We ran r²SCAN+rVV10 on Sc6HfZr2N6 (space group P-31m, trigonal) and found that its computed band-gap energy is 0.0 eV.
When Sc2ZrGa (space group P-3m1, trigonal) (species: O2) is calculated with DFT-r2SCAN, the energy released on O2 uptake is 13.05 eV per molecule and the first-step gravimetric O2 capacity is 4.2 %.
When CuAl2PN4 (space group Pmc21, orthorhombic) is calculated with DFT-r2SCAN, the mean atomic volume is 10 A^3/atom.
We ran r²SCAN+rVV10 on W7HgTeSe (space group P4/nmm, tetragonal) and found that its ΔE_f is 0.1 eV/atom.